First-principles data

PbBi2ZrO6 [R3, no. 146], R3 order with 20% unlike pairs; DFT (LDA); E − E(R3 order, 100% unlike pairs) 20.23 meV/atom
Sc2InGaO6 [R3, no. 146], R3 order with 62% unlike pairs; DFT-PBEsol (remark: doubtful: it includes the strain energy of another functional's geometry); E − E(R3 order, 100% unlike pairs) -0.738 meV/atom